Li$_{3}$GeS$_{3}$ (space group No. 148) | r2SCAN+rVV10 | volume: 18.2 Å³/atom
Al$_{3}$Th (space group No. 194) | r2SCAN, from the optical spectrum | plasma energy of the free electrons: 4.53 eV
LiPd2In (space group I4/mmm) | r2SCAN | density: 8.96 g/cm³ | energy above competing phases: -60 meV/atom | cohesive energy: 3.68 eV/atom | states at Fermi level: 0.23 per eV per atom
PtSi$_{2}$As$_{2}$ (space group No. 9) | r2SCAN | density: 7.06 g/cm³ | cohesive energy: 4.52 eV/atom | states at Fermi level: 0.012 per eV per atom
RuO$_{3}$ (space group No. 167) | r2SCAN | computed band gap: 0.00 eV
Pb2ZrTiO6 (space group P4mm) | r2SCAN | mean electron mass: 1.15 m_e
MoNbO$_{5}$Cl (space group No. 6) | optB86b-vdW | density: 3.97 g/cm³ | energy above competing phases: 45 meV/atom
SnMgK$_{2}$Se$_{4}$ (space group No. 121) | r2SCAN+rVV10 | energy of formation: -1.18 eV/atom